Calculated properties

Crystal & Space group & System & Functional & Limiting barrier from rutile TiO2 by HSE06 [eV] & Barrier for electrons from rutile TiO2 by HSE06 at the most stable face [eV] & Barrier for holes from rutile TiO2 by HSE06 [eV] \\
\hline
CuAlSiSe4 & I-4 & (100) surface & band alignment (HSE06, as a correction to r2SCAN+rVV10) & -1.50 & 1.21 & -1.50 \\